First-principles data

At the mBEEF level, the neutral magnesium vacancy (V_Mg) (site 3 of 3) in Mg₃Zn₃S₄Te₂ (space group P3m1, No. 156) (36-atom supercell, referenced to the pure elements) (remark: doubtful: it includes the strain energy of another functional's geometry) shows a ΔEf of 2.92 eV.

According to DFT (r2SCAN), a 2D sheet of Zn₂In₂S₅ (remark: doubtful) has an E_vac − EF of 7.23 eV.